DFT results

- N_O defect in amorphous InGaZnO4 with a low mass density of 5.24 g cm⁻³: DD-PBE0 (remark: a learned potential made the glass; not checked against measurements, and a related check on crystals missed) O vacancy filling energy standard deviation across sites (½N2 as the source, initial charge 0, final charge -1, Fermi energy at the CBM) 0.56 eV, O vacancy filling energy standard deviation across sites (½N2 as the source, initial charge +2, final charge -1, Fermi energy at the CBM) 0.56 eV